Simulation summary

[r2SCAN+rVV10] α-cristobalite SiO2(101) surface with 4.9 single silanol groups per nm², surface O atom (bonded to Si, and to B of the adsorbate; 0.3 Å below the adsorbate-free surface's top heavy atom) beside the adsorbed product of the step O-BCl2* + H2O → O-BCl(OH)* + HCl (earlier: BCl3 binds at O-H and loses Cl as HCl), adsorbed at a surface density of 0.61 × 10¹⁴ per cm² (remark: the product may have lower forms): O–Si bond length = 1.61 Å, length of the O-B bond to the adsorbed species = 1.34 Å
[RPBE at r2SCAN's lattice] Si-I, Al–O defect pair (Al_Si–O_i), net charge -1, C1 with pseudo-Cs symmetry: d(O–Si) at the defect (64-atom host supercell, 1 k-point) = 1.619 Å, d(Al–O) at the defect (64-atom host supercell, 1 k-point) = 1.724 Å